* Ba5In4Te4S7 (Imm2), at 300 K: r²SCAN+rVV10 median speed of heat-carrying phonons along the lowest-κ direction 1.2 km/s, τ_median of heat carriers along the axis of smallest κ 16 ps
* K2LiTiAs2 (Ibam), temp. 300 K: r²SCAN+rVV10 median group velocity of heat-carrying phonons along the direction of highest thermal conductivity 1.8 km/s, median τph (heat carriers, highest-κ direction) 9.9 ps
* monoclinic copper niobate (P21/c), temp. 300 K: DFT-r2SCAN median speed of heat-carrying phonons along the lowest-κ direction 1.7 km/s, τ_median of heat carriers along the axis of smallest κ 12 ps
* InVO4 (Pnc2), at 600 K: DFT-r2SCAN median speed of heat-carrying phonons along the lowest-κ direction 1.9 km/s, τ_median of heat carriers along the axis of smallest κ 1.8 ps